Computed values

a RhCaGeSi2(100) slab (space group #107) (slab thickness = 8.3 Å) was studied in WC, where its theoretical electronic band gap equals 0.00 eV.
Within r2SCAN, the (001) surface of SrLa4Se5 (space group I4/mmm) (15.1 Å film) is found to have a theoretical electronic band gap of 0.00 eV.
an In4NiCa(110) slab (space group #63) (slab thickness = 12.7 Å) was studied in HSE06, where its theoretical electronic band gap equals 0.00 eV.
Within AM05, a ZrGeO4(110) slab (space group #141) (slab thickness = 7.1 Å) is found to have a theoretical electronic band gap of 3.50 eV.
Within r2SCAN+SOC, an InRhRuTi(110) slab (space group #216) (slab thickness = 4.4 Å) is found to have a theoretical electronic band gap of 0.00 eV.
Within r2SCAN, a Ba4SbTe2Br(100) slab (space group #139) (slab thickness = 6.9 Å) is found to have a theoretical electronic band gap of 1.28 eV.
Within HSE06, Mg2Co4AsP3 (space group Amm2) is found to have a theoretical electronic band gap of 0.00 eV.
Within r2SCAN, a (001) film of Cr2TeO6 (about 9 Å thick) is found to have a theoretical electronic band gap of 1.28 eV.
Ir3Nb2Mg (space group #123) was studied in HSE03, where its theoretical electronic band gap equals 0.00 eV.
Within WC, a PdCo2Si2(100) slab (space group #127) (slab thickness = 9.9 Å) is found to have a theoretical electronic band gap of 0.00 eV.
a SnIn4Te5(100) slab (space group #139) (slab thickness = 4.4 Å) was studied in optB88-vdW, where its theoretical electronic band gap equals 0.67 eV.
SrCO3 (space group R32) was studied in RS-DDH, where its theoretical electronic band gap equals 8.31 eV.
PbSnTe2 (space group C2/m) was studied in HSE06, where its theoretical electronic band gap equals 0.52 eV.
a ReCs2FBr5(100) slab (space group #107) (slab thickness = 11.2 Å) was studied in HISS (remark: not the ground state), where its theoretical electronic band gap equals 3.44 eV.
Within HISS+SOC, a Bi2Hg(10-10) slab (space group #164) (slab thickness = 3.9 Å) is found to have a theoretical electronic band gap of 0.00 eV.
a Ni2Pt4CoFe(100) slab (space group #139) (slab thickness = 7.6 Å) was studied in HSE12s, where its theoretical electronic band gap equals 0.00 eV.